First-principles data

Q: What does rev-vdW-DF2 give for an ordered monolayer of the amine C8H19N (R-NH2 → RNH2*, R = octyl) on pristine m-HfO2(001) (2.53 × 10¹⁴ molecules/cm², 2 per cell) (remark: includes a rearrangement of the surface)?
A: The number of gauche defects in the chains is 0 per cell, the average number of bonds to the surface is 1 per molecule and the mean bond length between adsorbate N and surface Hf is 2.31 angstrom.

Q: What does rev-vdW-DF2 give for an ordered monolayer of the alkyne C14H26 (Si-H* + R-C≡CH → Si-CH=CHR*, R = dodecyl) on Si(111), with one H on each top Si atom (3.91 molecules per nm², 2 per cell)?
A: The number of gauche defects in the chains is 0 per cell, the average number of bonds to the surface is 1 per molecule and the mean bond length between adsorbate C and surface Si is 1.87 angstrom.